DFT results

At the r²SCAN level, tetragonal FeCoPt intermetallic (space group I4mm, No. 107) shows a slope of ln(magnetic moment) vs. ln(volume) of 0.27 and a modulus of hydrostatic compression of 213 GPa.

According to r²SCAN, trigonal O6SrTaTe (space group P-31c, No. 163) has a total magnetic moment per atom of 0.00 μB per atom.